| crystal | space group | system | method | remark | hole capture barrier Eb (classical, CCD, initial charge state q = +5) [eV] | Marcus barrier for valence-band hole capture by the +5 charge state [eV] |
|---|---|---|---|---|---|---|
| monoclinic HfO2 | P21/c | S on O's site, on the O site with 3 Hf neighbours at a mean 2.08 Å, net spin 0 μB at charge +6 and 1 μB at charge +5, in a metastable form at charge +6 | HSE06 | it has rearranged away from the named sites; the same atoms are lower as another defect; one charge is never the lowest (negative U); an unsure charge correction; one vibration describes it poorly; the host also self-traps holes; such barriers missed their lab check, and real ones can be far lower | 0.38 | 0.20 |